DFT results

AgRu₅Y₆(001) (Immm), film 14.3 angstroms in thickness | DFT-PBEsol | near-Fermi-level density of states (DOS, window half-width ≈ 0.2 eV): 0.816 states/eV per atom
Rh3IrGe4 (Pm) | hybrid DFT (HSE06) | near-Fermi-level density of states (DOS, window half-width ≈ 0.4 eV): 0.360 states/eV per atom
TiWMn4 (F-43m), Zr substituting for Ti, 1 in 4 | r²SCAN+rVV10 | near-Fermi-level density of states (DOS, window half-width ≈ 0.4 eV): 1.328 states/eV per atom
Tl₂Li₅ (R3̄m), Cd_Tl center, 1/8 substitution | DFT-PBEsol | substitutional energy: 0.3 eV
Pd₃Ca₂ (P4/mbm) | MACE-MPA-0 (machine-learned potential) (remark: doubtful: the cell is unstable against strain in DFT) | single-crystal elastic constant C11: 43.04 GPa | single-crystal elastic constant C12: 103.7 GPa | single-crystal elastic constant C13: 47.39 GPa | single-crystal elastic constant C33: 87.90 GPa | single-crystal elastic constant C44: 27.49 GPa
InZn₆Ba₂ (P3̄m1) | SevenNet-l3i5 (machine-learned potential) | single-crystal elastic constant C44: 15.38 GPa | highest Γ-point phonon frequency of the simulation cell: 129.9 1/cm | Poisson's ratio (Voigt–Reuss–Hill average): 0.388 | polycrystalline longitudinal elastic wave velocity vl: 2.812 km s⁻¹ | transverse acoustic velocity vT in polycrystalline form: 1.203 km s⁻¹ | Debye temperature from elastic constants: 140.1 K
Al₅Ni₂Co₅ (C2) | DFT-PBEsol | unit cell dimension a: 7.756 angstrom | unit-cell edge length b: 4.478 angstrom | lattice constant c: 8.500 angstrom
K2AuAsS4 (P21/m), neutral S-on-Au antisite, 32-atom cell | HSEsol (remark: doubtful) | calculated largest spacing between adjacent energy levels near the Fermi level: 1.319 eV